Simulation summary

Compound; Symmetry; Case; Theory; Result
FeCoNi3; R3m; -; MEAM (force field); "stiffness matrix element C44 67.49 GPa; VRH Poisson's ratio 0.318; vL (polycrystal) 5.944 km/s; S-wave velocity of the polycrystalline material 3.068 km/s; θD from elastic constants 457.5 K"
ScNi6Ge4; P-6m2, No. 187; Ga_Ge center (9-fold site), 1 of 12 replaced; r2SCAN meta-GGA; density of states within about 0.4 eV of the Fermi energy 0.482 states/eV per atom